Simulation summary

tBuCOOH adsorbed on amorphous HfO2 with 6.7 OH per nm², coverage 0.84 per nm², reacted: split into C5H9O2 (on Hf) and H (on O), 1 O-H bond opened
functional: rev-vdW-DF2//r2SCAN+rVV10
remark: not checked against measurements; one small patch, and a learned potential made the glass; other products may be lower
adsorption energy of the reacted state relative to the gas-phase molecule (negative if exothermic): -1.49 eV

O interstitial in a TiN(001)/amorphous Al$_2$O$_3$/TiN(001) stack with 5.2 additional O per nm², 2.1 angstrom from the electrode's outer atomic plane at interface no. 2, 8.6×10¹³ per square centimetre
functional: LAK
remark: one site in one model; the defect moves or rebonds away from this site; includes another atom's leaving its site
ΔN$_{Bader}$ of the electrode due to the defect (positive for electrons gained): -1.51
Bader charge of the O atom: -1.41 e

SiO$_2$ on (001) silicon (model 2), Si atom (bonded to 1 O at 1.66 Å and 3 Si at 2.34 to 2.46 Å; 2.9 Å from the defect's centre; 2.0 Å into the Si from the interface) at interstitial H (charge 0; spin moment 1 μB; 0.1 Å into the Si from the interface) in a stack
functional: r2SCAN ΔSCF on HSE06 geometries
remark: atoms' shifts narrowly missed their lab check; one small model of the interface; the mean of any spin-split line; the frozen core made Si's shifts 12% too large in test molecules
E$_B$(Si 2p, with defect) − E$_B$(Si 2p, same atom without defect): -0.03 eV

zinc-blende InP in F-43m, F on P's site, neutral, F relaxed off the site, like an interstitial beside a vacancy, 1e20 defects/cm³
functional: PBEsol (partly with r2SCAN force constants) + T-matrix and Boltzmann transport
remark: the same calculation in r2SCAN missed its lab check; rough, as an atom is too loosely held to be harmonic
relative reduction in κ$_{ph}$ (300 K): 76 %
excess thermal resistivity at 300 K: 61 m K/kW

reaction NO* → N* + O* on Ni/Si-terminated NiSi(010) (axes b < a < c)
functional: harmonic transition-state theory on optB88-vdW//rev-vdW-DF2
remark: the same calculation in rev-vdW-DF2 missed its lab check on barriers
log10(k$_f$/s⁻¹) at 200 °C: 11.4
log10(k$_f$/s⁻¹) at 300 °C: 11.7
log10(k$_f$/s⁻¹) at 400 °C: 12.0
log₁₀(k_−1/s⁻¹), reverse step, per site with θ = 1 for each reacting adsorbate, T = 300 °C: -15.5

α-BeO, Cr on the Be site (Cr$_{Be}$), q = -1, S = 5/2, without phonon–carrier scattering, orientational average
functional: r2SCAN + T-matrix and Boltzmann transport
remark: this method missed its lab check on dopants that give free carriers; the defect's scattering is probably a little low; leaves out scattering by the defect's spin or reorientation
lattice thermal conductivity κ$_L$ (300 K, 1e17 defects/cm³): 353 W/(m·K)
κ$_{ph}$ (T = 300 K, n$_{def}$ = 1 × 10¹⁸ cm⁻³): 345 W/(m·K)
lattice heat conductivity for 1 × 10¹⁹ defects per cubic centimeter at 300 K: 295 W/(m·K)
300 K lattice thermal conductivity at a defect density of 1E20 cm-3: 147 W/(m·K)
phonon thermal conductivity at 300 K and a defect density of 1 × 10²¹ cm⁻³: 40.0 W/(m·K)

clean silicon (001) surface with a 2×1 reconstruction, reaction SiHCl3(g) → SiCl3* + H* (dissociative adsorption) at neighbouring atoms of two dimers in one row (bare Ge and bare Ge), lateral cell area of 2.36 nm²
functional: rev-vdW-DF2//r2SCAN+rVV10
remark: r2SCAN+rVV10 missed its lab check on barriers; a state with two lone dangling bonds may have a lower, spin-polarized form
activation barrier from the adsorbed state: 0.46 eV
saddle-point energy relative to the separated reactants: 0.04 eV
reverse barrier height E$_b$,rev: 1.32 eV
overall kinetic barrier (largest cumulative energy climb between any state and a later one): 0.46 eV

amorphous In-Ga-Zn-O (In:Ga:Zn = 2:1:1), Ga atom (bonded to 4 O; 2.59 Å from the defect) at interstitial H (charge -1; as a hydroxyl; nearest metals Ga at 2.4 Å, Zn at 2.6 Å, Ga at 2.6 Å, Ga at 2.6 Å and In at 2.9 Å)
functional: LAK on r2SCAN geometries
remark: such values missed their lab check; a learned potential made the glass; the structure isn't a minimum in HSE06; metals trap two of the electrons, and in HSE06 such forms are almost never as stable as charge +1; includes a lasting rearrangement of the glass
⁷¹Ga C_Q: -7.5 MHz

Au single atom + 21.8° 5/7 tilt GB (B-B bonds) in free-standing h-BN monolayer
functional: HSE06+rVV10 on r2SCAN+rVV10 geometries
remark: not checked against measurements; from below, a trap on the path costs more to leave
activation energy for passing through the sheet from above, starting from the landing site: 4.78 eV
permeation barrier through the sheet from the lower side, relative to the adsorption site where the atom lands: 4.25 eV

OH-terminated amorphous SiO$_2$ (4.1 OH nm⁻²), reaction [C4H7O2]* + HfCp(NMe2)3 → NMe2* + [C4H7O2]Hf(C5H5)(NMe2)2 (HfCp(NMe2)3 = (cyclopentadienyl)tris(dimethylamido)hafnium) at a full inhibitor layer of butanoic acid (bound by nPrCOOH + OH* → C4H7O2* + H2O; 3.4 per nm²), slab cell with a surface area of 1.45 nm²
functional: optB88-vdW//r2SCAN+rVV10
remark: not checked against measurements; one patch of a glass that a learned potential made; the slab has a lower form
E(adsorbed products) − E(separated reactants): -1.59 eV
energy of the separated products relative to the separated reactants: -0.31 eV

a 2-atom Au cluster on bare wurtzite ZnO(10-10), lowest flat-lying form
functional: r2SCAN+rVV10
shortest Au-Au distance in the cluster: 2.52 Å
min. distance to a surface oxygen atom: 2.13 Å
net Bader charge of the cluster: -0.01 e
cluster net spin magnetic moment from Hirshfeld analysis: 0.0 μB
energy to detach the cluster from the support with its shape held frozen (positive if bound): 2.84 eV

amorphous In-Ga mixed oxide with a molar In-to-Ga ratio of 1:1, O atom (bonded to 2 In and 1 Ga; 3.16 Å from the defect) at an O vacancy holding one H (charge +1; as H on metal; the missing O was bonded to 3 In; nearest metals In at 2.0 Å, In at 2.2 Å, In at 2.5 Å, Ga at 3.4 Å and In at 3.4 Å)
functional: LAK on r2SCAN geometries
remark: such values missed their lab check; a learned potential made the glass; the sign means little, as η is near 1
NQCC C_Q for ¹⁷O: -4.61 MHz

Ti$_2$AlN in P6$_3$/mmc, Mo on the Al site (Mo$_{Al}$)
functional: PBEsol on r2SCAN geometries
remark: not checked against measurements
E$_{sol}$(Mo), μ_Mo = E$_{bulk}$(Mo), μ_Al = E$_{bulk}$(Al): 1.44 eV

Hf$_{0.5}$Zr$_{0.5}$O$_2$ (polar orthorhombic, Pca2_1) co-doped with La on 6.25% and Ga on 6.25% of cation sites, with charge-compensating vacancies on 3.12% of the O sublattice, fully relaxed Hf$_{14}$Zr$_{14}$La$_2$Ga$_2$O$_{62}$ supercell, one special quasi-random structure
functional: r2SCAN+rVV10
effective coordination number of Ga: 4.7
mean Ga bond length: 1.956 Å
effective coordination number of O: 3.2
mean O bond length: 2.126 Å

aq. reaction producing H$_2$ + GeH$_2$(OH)(GeH$_3$) from H$_2$O + GeH$_3$(GeH$_3$), 1 mol dm⁻³ in pure water, undissociated forms, no explicit solvent
functional: r2SCAN-D4/SMD//B3LYP-D4
remark: checked against only a few measurements
Δ$_r$G(25 °C): -0.1 kJ/mol

bare W(110), methoxo(methyl)bis(methylcyclopentadienyl)hafnium adsorbed on a full inhibitor layer of acetylacetone (enol) (bound by Hacac → C5H7O2* + ½ H2; 2.7 per nm²), less one molecule per cell,, 1.48 nm² cell, gas at 10 Pa
functional: transition-state theory on rev-vdW-DF2//r2SCAN+rVV10
remark: not checked against measurements; with estimated vibrations
log10 θ$_{eq}$ of the intact molecule at 250 °C, neglecting reactions: -2.9